{"compound": "aluminum titanium nitride AlTi4N5", "space_group": "I4/mmm, tetragonal", "method": "r²SCAN", "line resistivity at 8 nm linewidth and 300 K (square cross-section, r2SCAN) [μΩ-cm]": 26.7}
{"compound": "FeBe4Al intermetallic", "space_group": "F-43m, cubic", "method": "r²SCAN", "line resistivity at 8 nm linewidth and 300 K (square cross-section, r2SCAN) [μΩ-cm]": 33.2}
{"compound": "VMoN2", "space_group": "P-6m2", "method": "r²SCAN", "line resistivity at 8 nm linewidth and 300 K (square cross-section, r2SCAN) [μΩ-cm]": 17.4}
{"compound": "CrB-type CaSi", "method": "r²SCAN", "line resistivity at 8 nm linewidth and 300 K (square cross-section, r2SCAN) [μΩ-cm]": 42.2, "density × phonon-limited electrical resistivity at 300 K [μΩ cm g/cm³]": 90.5}
{"compound": "KNaTaWO6", "space_group": "R-3m", "method": "r²SCAN", "line resistivity at 8 nm linewidth and 300 K (square cross-section, r2SCAN) [μΩ-cm]": 42.1}
{"compound": "NdZn4 intermetallic", "space_group": "Cmcm, orthorhombic", "method": "r²SCAN", "line resistivity at 8 nm linewidth and 300 K (square cross-section, r2SCAN) [μΩ-cm]": 41.1}
{"compound": "CoNiBe2", "space_group": "Fm-3m", "method": "r²SCAN", "line resistivity at 8 nm linewidth and 300 K (square cross-section, r2SCAN) [μΩ-cm]": 13.6}
{"compound": "scandium carbide ScC", "space_group": "Pmmn, orthorhombic", "method": "r²SCAN", "line resistivity at 8 nm linewidth and 300 K (square cross-section, r2SCAN) [μΩ-cm]": 61.9}
{"compound": "Ti2NbB6", "space_group": "P6/mmm", "method": "r²SCAN", "line resistivity at 8 nm linewidth and 300 K (square cross-section, r2SCAN) [μΩ-cm]": 17.5}
{"compound": "barium palladium arsenide BaPd2As2", "space_group": "P4/mmm, tetragonal", "method": "r²SCAN", "line resistivity at 8 nm linewidth and 300 K (square cross-section, r2SCAN) [μΩ-cm]": 37.3}
{"compound": "Ni2CuAl intermetallic", "space_group": "I4/mmm, tetragonal", "method": "r²SCAN", "line resistivity at 8 nm linewidth and 300 K (square cross-section, r2SCAN) [μΩ-cm]": 9.3}
{"compound": "ZrTiC2", "space_group": "R-3m", "method": "r²SCAN", "line resistivity at 8 nm linewidth and 300 K (square cross-section, r2SCAN) [μΩ-cm]": 45.5}
{"compound": "Lu4Cu3ZnSn4 intermetallic", "space_group": "P-43m, cubic", "method": "r²SCAN", "line resistivity at 8 nm linewidth and 300 K (square cross-section, r2SCAN) [μΩ-cm]": 38.8}
{"compound": "scandium zinc aluminum germanide Sc3ZnAl7Ge", "space_group": "Pmmm, orthorhombic", "method": "r²SCAN", "line resistivity at 8 nm linewidth and 300 K (square cross-section, r2SCAN) [μΩ-cm]": 26.6}
{"compound": "Ni6Be5Zn3 intermetallic", "space_group": "P4/mmm, tetragonal", "method": "r²SCAN", "line resistivity at 8 nm linewidth and 300 K (square cross-section, r2SCAN) [μΩ-cm]": 20.6}
{"compound": "LiOsPt intermetallic", "space_group": "P3m1, trigonal", "method": "r²SCAN", "line resistivity at 8 nm linewidth and 300 K (square cross-section, r2SCAN) [μΩ-cm]": 9.4}
{"compound": "rock-salt ZrN", "space_group": "Fm-3m", "method": "r²SCAN", "line resistivity at 8 nm linewidth and 300 K (square cross-section, r2SCAN) [μΩ-cm]": 20.8}
{"compound": "titanium beryllium germanide TiBeGe", "space_group": "P63/mmc, hexagonal", "method": "r²SCAN", "line resistivity at 8 nm linewidth and 300 K (square cross-section, r2SCAN) [μΩ-cm]": 45.2}
{"compound": "NiCuBe2 intermetallic", "space_group": "Fm-3m, cubic", "method": "r²SCAN", "line resistivity at 8 nm linewidth and 300 K (square cross-section, r2SCAN) [μΩ-cm]": 12.3}
{"compound": "TbNiAl2 intermetallic", "space_group": "Cmcm, orthorhombic", "method": "r²SCAN", "line resistivity at 8 nm linewidth and 300 K (square cross-section, r2SCAN) [μΩ-cm]": 23.4}
{"compound": "TbB2C2", "space_group": "P4/mbm, tetragonal", "method": "r²SCAN", "line resistivity at 8 nm linewidth and 300 K (square cross-section, r2SCAN) [μΩ-cm]": 34.3}
{"compound": "HfTiB4", "space_group": "Immm", "method": "r²SCAN", "line resistivity at 8 nm linewidth and 300 K (square cross-section, r2SCAN) [μΩ-cm]": 28.4}
{"compound": "LiC6", "space_group": "R-3m", "method": "r²SCAN", "line resistivity at 8 nm linewidth and 300 K (square cross-section, r2SCAN) [μΩ-cm]": 11.4}
{"compound": "LaGa2 intermetallic", "space_group": "P6/mmm, hexagonal", "method": "r²SCAN", "line resistivity at 8 nm linewidth and 300 K (square cross-section, r2SCAN) [μΩ-cm]": 62.4}
{"compound": "holmium cobalt boride HoCo2B2", "space_group": "I4/mmm, tetragonal", "method": "r²SCAN", "line resistivity at 8 nm linewidth and 300 K (square cross-section, r2SCAN) [μΩ-cm]": 20.7}
{"compound": "Ti3ScB6C", "space_group": "R3m, rhombohedral", "method": "r²SCAN", "line resistivity at 8 nm linewidth and 300 K (square cross-section, r2SCAN) [μΩ-cm]": 28.3}
{"compound": "Nb2Ti2C3Cl2", "space_group": "P-3m1, trigonal", "method": "r²SCAN", "line resistivity at 8 nm linewidth and 300 K (square cross-section, r2SCAN) [μΩ-cm]": 67.7}
{"compound": "hexagonal MoU2", "method": "r²SCAN", "line resistivity at 8 nm linewidth and 300 K (square cross-section, r2SCAN) [μΩ-cm]": 53.0}
{"compound": "LiPt2Cu2", "space_group": "R-3m", "method": "r²SCAN", "line resistivity at 8 nm linewidth and 300 K (square cross-section, r2SCAN) [μΩ-cm]": 7.5}
{"compound": "molybdenum hydride MoH2", "space_group": "Fm-3m, cubic", "method": "r²SCAN", "line resistivity at 8 nm linewidth and 300 K (square cross-section, r2SCAN) [μΩ-cm]": 28.8}
{"compound": "Zr4B6S", "space_group": "P-6m2", "method": "r²SCAN", "line resistivity at 8 nm linewidth and 300 K (square cross-section, r2SCAN) [μΩ-cm]": 32.0}
{"compound": "titanium beryllium boride TiBeB", "space_group": "Imma, orthorhombic", "method": "r²SCAN", "line resistivity at 8 nm linewidth and 300 K (square cross-section, r2SCAN) [μΩ-cm]": 23.4}